Computed values

r2SCAN on HSE06 geometries run on alpha-alumina in R-3c, interstitial nitrogen atom, charge 0, spin 1/2, about C1 symmetry, nucleus: O with 4 Al at 1.86 to 1.99 Å, 2.52 Å from the atom with the most spin (remark: in a test radical the isotropic part was over 25% off the all-electron value) finished: isotropic ¹⁷O hyperfine coupling a = -4.87 MHz, axial ¹⁷O hyperfine coupling b (A∥ = a + 2b) = -2.09 MHz
a collision-limit estimate on CCSD(T)//PBE0-D3(BJ) with Lindemann falloff run on gas-phase reaction SiH2Br2 → SiHBr2 + H (remark: not checked against measurements) finished: log10 of an upper bound on the rate constant in s⁻¹ (300 °C, in 100 Pa of N2) = -19.4
HSEsol run on wurtzite gallium nitride in P63mc, rhenium on the gallium site, lowest-energy structure taken separately for each charge (remark: not checked against measurements) finished: relaxation volume (charge +2, Fermi level at the valence band top) = 5.3 Å³, relaxation volume (charge +2, Fermi level at the conduction band bottom) = 17.1 Å³, slope of the formation energy with tensile biaxial strain in the (001) plane (charge +2, Fermi level at the valence band top) = -191 meV/%, slope of the formation energy with tensile strain under uniaxial stress along [100] (charge +2, Fermi level at the valence band top) = -64 meV/%
PBE0-D3(BJ) run on gaseous Sn(OtBu)4 finished: Sn-O distance (centre to ligand) = 1.950 Å, intrinsic atomic orbital charge on the central Sn = 1.77 e, Bader charge on the central Sn = 2.46 e